gaseous PMe(NEtMe), name: (ethylmethylamido)(methyl)phosphorus / ωB97M-V//ωB97X-D3(BJ) (remark: not checked against measurements) / EA (adiabatic) 0.51 eV
gaseous CrO, name: chromium monoxide / PBE0-D3(BJ)//ωB97X-D3(BJ) (remark: a ground state's spin is unsure) / EA (adiabatic) 1.16 eV